Calculated properties

compound & space group & system & theory & remark & result \\
\hline
zinc-blende ZnTe & - & +2.25% biaxial strain parallel to (111), zero out-of-plane strain & DFT-r2SCAN & - & mean distance to the nearest neighbour 2.668 Å; shortest distance from Te to its first shell of neighbours 2.668 Å; longest distance from Te to its first shell of neighbours 2.693 Å \\
Ga2CS & P-4m2 & - & DFT-r2SCAN & doubtful: two programs disagree under PBEsol & mean distance to the nearest neighbour 2.097 Å; lattice constant a 3.493 Å; lattice constant c 5.180 Å; mean distance from the Ga site to its 2 nearest neighbours 2.005 Å \\